We ran PBEsol on the CeTiGe (100) surface (I4/mmm, No. 139) (4.0 Å thick film) and found that its surface energy is 1.5 J/m2.
When MgLaPd2 (R-3m) is calculated with HISS, the density of states within about 0.2 eV of the Fermi level is 0.367 states/eV per atom and the mean Fermi velocity is 6.552 10⁵ m/s.
We ran r2SCAN on the (001) surface of Sc2ZnN (Cmcm) (8.8 Å film) and found that its work function is 3.5 eV.
We ran PBEsol on the IrPt (101̄1) surface (R3̄m, No. 166) (9.5 Å thick film) and found that its work function is 5.6 eV.
When rhodium at a substitutional site (site 3 of 3) in open-framework Si (Si24) (on 1 of 36 sublattice sites) is calculated with r2SCAN, the theoretical gap between filled and empty levels is 0.000 eV.
We ran PBEsol on Ta3W2 (I4/mmm) and found that its density of states within about 0.4 eV of the Fermi level is 0.894 states/eV per atom.
We ran PBEsol on a neutral Ag interstitial in TiAgF6 (P-1) (32-atom cell) and found that its net spin moment of the cell is 3 μB and its largest spin moment on one atom is 0.512 μB.
When the TaH₂ (111) surface (Fm3̄m, No. 225) (5.2 Å thick film) is calculated with LDA, the work function is 4.6 eV.
We ran PBEsol on RuCoNiCu2Al5 (Amm2) and found that its Poisson's ratio (Hill average) is 0.287, its longitudinal speed of sound in a polycrystal is 6.594 km/s, its transverse speed of sound in a polycrystal is 3.604 km/s, its elastic Debye temperature is 517.4 K and its spin polarisation near the Fermi level is -0.14 %.
We ran r2SCAN on Co substituting for In in In2Ge2O7 (Fd-3m) (1 in 8) and found that its net spin moment of the cell is 4 μB and its largest spin moment on one atom is 2.978 μB.
We ran BEEF-vdW on NbSe₅ (Cmcm, No. 63) (remark: doubtful: it includes the strain energy of another functional's geometry) and found that its energy of formation is -0.4 eV/atom.
When the La₃PdSn₃Ge₂ (101̄0) surface (P6̄2m, No. 189) (6.6 Å thick film) is calculated with PBEsol, the density of states within about 0.2 eV of the Fermi level is 0.582 states/eV per atom.
We ran r2SCAN on neutral manganese on the gallium site in Hf₂Mn₃Ga (R3̄m, No. 166) (supercell size: 24 atoms) (remark: doubtful) and found that its density of states within about 0.4 eV of the Fermi level is 0.954 states/eV per atom, its spin polarisation near the Fermi level is -13.69 %, its net spin moment of the cell is 20.22 μB and its largest spin moment on one atom is 2.664 μB.
When Fe₄Co₈InGa₃ (Pm3̄m, No. 221) is calculated with r2SCAN, the density of states within about 0.4 eV of the Fermi level is 0.528 states/eV per atom, the spin polarisation near the Fermi level is -26.10 %, the largest spin moment on one atom is 2.968 μB and the energy of mixing from FeCo2Ga and FeCo2In in the Fm-3m structure is 11.57 meV/atom.
We ran r2SCAN on a silicon dopant on an iridium site in A15 Nb₃Ir (Si doping level: 25%) and found that its lattice constant a is 5.132 Å, its mean distance from the doped site to its 12 nearest neighbours is 2.843 Å and its change in volume per atom is -0.849 %.
We ran r²SCAN+D3(BJ)+SOC on a neutral rhodium vacancy (6-fold site) in Ba₃Rh₇B₂ (C2/m, No. 12) (supercell size: 36 atoms) and found that its density of states within about 0.4 eV of the Fermi level is 0.742 states/eV per atom.
When a neutral tungsten vacancy in WRu₃Ge₄ (R3, No. 146) (supercell size: 32 atoms) is calculated with r2SCAN, the density of states within about 0.4 eV of the Fermi level is 0.528 states/eV per atom.
When the Mg₃Pt₂PdGa₃ (101̄0) surface (P6̄2m, No. 189) (6.0 Å thick film) is calculated with HSEsol (remark: doubtful), the work function is 3.9 eV.
When the Ca₂PN₃ (001) surface (Cmce, No. 64) (16.8 Å thick film) is calculated with LDA, the electron affinity is 1.9 eV.
We ran SevenNet-0 (machine-learned potential) on TaNb2HfO8 (Pmmm) and found that its volume is 12 Å³/atom.
We ran r2SCAN on AgPbSeF (P4/nmm) and found that its volume is 20 Å³/atom.
We ran PET-OMat-S (machine-learned potential) on TiPdNiSn (F4̄3m, No. 216) and found that its shear modulus (Hill average) is 21.85 GPa, its Young's modulus (Hill average) is 62.47 GPa, its elastic constant C11 is 152.3 GPa, its elastic constant C12 is 144.3 GPa, its elastic constant C44 is 55.06 GPa and its Poisson's ratio (Hill average) is 0.429.
When the SrY₂Te₄ (110) surface (Cmcm, No. 63) (8.3 Å thick film) is calculated with HSE06, the mean distance to the nearest neighbour is 2.980 Å, the distance between the film's outermost nuclei is 8.642 Å and the shortest distance between two atoms is 2.858 Å.
When CoNiGe₄ (Fmmm, No. 69) is calculated with optB88-vdW, the density of states within about 0.4 eV of the Fermi level is 0.398 states/eV per atom.
When the RhNi₂Al₃ (110) surface (P4/mmm, No. 123) (12.3 Å thick film) is calculated with TM (remark: doubtful: it includes the strain energy of another functional's geometry), the surface energy is 2.1 J/m2.
We ran PBEsol on a zinc dopant on an iron site in awaruite (Ni₃Fe) (on 1 of 8 sublattice sites) and found that its substitution energy is -0.4 eV.
When Cu7Si (Fm-3m) is calculated with r2SCAN, the density of states within about 0.4 eV of the Fermi level is 0.264 states/eV per atom.
We ran SevenNet-0 (machine-learned potential) on CrMn₂Ga (P4/mmm, No. 123) (remark: doubtful: it relaxed to a cell whose proportions differ from the given one's by over 8%) and found that its lowest optical phonon at the zone centre (negative if imaginary) is 154.3 cm⁻¹.
We ran PET-OMAD-S (machine-learned potential) on Sc₄CS₃ (Cmmm, No. 65) and found that its shear modulus (Hill average) is 74.04 GPa, its Young's modulus (Hill average) is 180.6 GPa, its Poisson's ratio (Hill average) is 0.220, its longitudinal speed of sound in a polycrystal is 7.414 km/s, its transverse speed of sound in a polycrystal is 4.445 km/s and its elastic Debye temperature is 581.6 K.
When MgHf2S4 (C2/m) is calculated with v2-sregTM, the density of states within about 0.2 eV of the Fermi level is 0.391 states/eV per atom.
When Fr₃KCl₄ (Cmmm, No. 65) is calculated with r2SCAN, the shear modulus (Hill average) is 6.34 GPa, the Young's modulus (Hill average) is 16.61 GPa, the Poisson's ratio (Hill average) is 0.311, the longitudinal speed of sound in a polycrystal is 2.344 km/s, the transverse speed of sound in a polycrystal is 1.229 km/s and the elastic Debye temperature is 117.7 K.
We ran HSE06 on a neutral gold vacancy in BaAu₃Si (R3, No. 146) (35-site supercell, all Δμ = 0 relative to the elemental phases) (remark: doubtful: it includes the strain energy of another functional's geometry) and found that its defect formation energy is 0.3 eV.